## CaAuZn2Al (Imm2)
r2SCAN meta-GGA results
plasma frequency ωp: 6.51 eV
vF,rms: 8.36 ×10⁵ m/s
ρ0λ product: 10.1 ×10⁻¹⁶ Ω m²
minimum plasma energy ħω_p: 5.96 eV
maximum plasma energy ħω_p: 7.07 eV
ρλ along the most favorable axis: 8.48 ×10⁻¹⁶ Ω m²

## Sr2Cu3Zn5 (P-4m2)
r2SCAN meta-GGA results
plasma frequency ωp: 5.27 eV
vF,rms: 7.08 ×10⁵ m/s
ρ0λ product: 13.1 ×10⁻¹⁶ Ω m²
minimum plasma energy ħω_p: 4.18 eV
maximum plasma energy ħω_p: 5.73 eV
ρλ along the most favorable axis: 11.0 ×10⁻¹⁶ Ω m²

## InGa4Bi (F-43m)
r2SCAN meta-GGA results
plasma frequency ωp: 9.57 eV
vF,rms: 13.0 ×10⁵ m/s
ρ0λ product: 7.18 ×10⁻¹⁶ Ω m²

## Y6Te5S (C2/m)
r2SCAN+rVV10 results
plasma frequency ωp: 1.11 eV
vF,rms: 2.74 ×10⁵ m/s
ρ0λ product: 123 ×10⁻¹⁶ Ω m²
minimum plasma energy ħω_p: 0.95 eV
maximum plasma energy ħω_p: 1.34 eV
ρλ along the most favorable axis: 91.9 ×10⁻¹⁶ Ω m²

## PtPb2 (I4/mcm)
r2SCAN meta-GGA results
plasma frequency ωp: 5.26 eV
vF,rms: 7.38 ×10⁵ m/s
ρ0λ product: 13.9 ×10⁻¹⁶ Ω m²
minimum plasma energy ħω_p: 4.27 eV
maximum plasma energy ħω_p: 5.69 eV
ρλ along the most favorable axis: 12.1 ×10⁻¹⁶ Ω m²

## Mg3Ru2Ga3 (P-62m)
r2SCAN meta-GGA results
plasma frequency ωp: 4.12 eV
vF,rms: 4.59 ×10⁵ m/s
ρ0λ product: 14.2 ×10⁻¹⁶ Ω m²
minimum plasma energy ħω_p: 3.97 eV
maximum plasma energy ħω_p: 4.40 eV
ρλ along the most favorable axis: 11.8 ×10⁻¹⁶ Ω m²

## Sc3Zn3Ga (Imm2)
r2SCAN meta-GGA results
plasma frequency ωp: 3.52 eV
vF,rms: 3.88 ×10⁵ m/s
ρ0λ product: 16.4 ×10⁻¹⁶ Ω m²
minimum plasma energy ħω_p: 1.38 eV
maximum plasma energy ħω_p: 5.14 eV
ρλ along the most favorable axis: 8.55 ×10⁻¹⁶ Ω m²

## La5In4Ge (P4/mmm)
r2SCAN meta-GGA results
plasma frequency ωp: 3.03 eV
vF,rms: 4.60 ×10⁵ m/s
ρ0λ product: 30.2 ×10⁻¹⁶ Ω m²
minimum plasma energy ħω_p: 2.97 eV
maximum plasma energy ħω_p: 3.06 eV
ρλ along the most favorable axis: 26.6 ×10⁻¹⁶ Ω m²

## YRh4Si2 (Pnma)
r2SCAN meta-GGA results
plasma frequency ωp: 2.24 eV
vF,rms: 2.87 ×10⁵ m/s
ρ0λ product: 30.3 ×10⁻¹⁶ Ω m²
minimum plasma energy ħω_p: 1.75 eV
maximum plasma energy ħω_p: 2.96 eV
ρλ along the most favorable axis: 17.8 ×10⁻¹⁶ Ω m²

## Rb3Na4Au4 (Immm)
r2SCAN meta-GGA results
plasma frequency ωp: 2.35 eV
vF,rms: 4.34 ×10⁵ m/s
ρ0λ product: 42.4 ×10⁻¹⁶ Ω m²
minimum plasma energy ħω_p: 1.80 eV
maximum plasma energy ħω_p: 2.65 eV
ρλ along the most favorable axis: 32.7 ×10⁻¹⁶ Ω m²

## Y2Cu4Ge3Si (P-4m2)
r2SCAN meta-GGA results
plasma frequency ωp: 4.68 eV
vF,rms: 6.46 ×10⁵ m/s
ρ0λ product: 15.4 ×10⁻¹⁶ Ω m²
minimum plasma energy ħω_p: 4.31 eV
maximum plasma energy ħω_p: 4.86 eV
ρλ along the most favorable axis: 14.4 ×10⁻¹⁶ Ω m²

## La2PdPt2 (Immm)
r2SCAN meta-GGA results
plasma frequency ωp: 4.17 eV
vF,rms: 5.31 ×10⁵ m/s
ρ0λ product: 16.0 ×10⁻¹⁶ Ω m²
minimum plasma energy ħω_p: 3.59 eV
maximum plasma energy ħω_p: 4.58 eV
ρλ along the most favorable axis: 13.5 ×10⁻¹⁶ Ω m²